Simulation summary

Compound & Case & Theory & Result \\
\hline
clean Si(100) surface with the p(2×2) buckled-dimer reconstruction & recoil ejection of Si from the surface, kick along the outward normal to the Si atom, which has 3 Si-Si bonds to the surface and is outermost, 1.18 nm² cell at 0 K, one trajectory after a recoil of 8.431 eV & r²SCAN molecular dynamics & force pulling the Si back (at 76.47 fs) 0.61 eV/Å; force pulling the Si back (at 93.85 fs) 0.39 eV/Å; force pulling the Si back (at 112.26 fs) 0.21 eV/Å \\
bare α-quartz SiO2(0001), closed by siloxane bridges & recoil ejection of Si from the surface, kick along the outward normal to the Si atom, which has 4 Si-O bonds to the surface and lies 0.63 Å below the highest atom, 1.44 nm² cell at 0 K, one trajectory after a recoil of 26.31 eV & r²SCAN molecular dynamics & force pulling the Si back (at 4.09 fs) 7.17 eV/Å; force pulling the Si back (at 8.5 fs) 2.77 eV/Å; force pulling the Si back (at 12.36 fs) 7.53 eV/Å; force pulling the Si back (at 17.46 fs) 6.78 eV/Å; force pulling the Si back (at 23.36 fs) 7.16 eV/Å; force pulling the Si back (at 29.18 fs) 6.42 eV/Å \\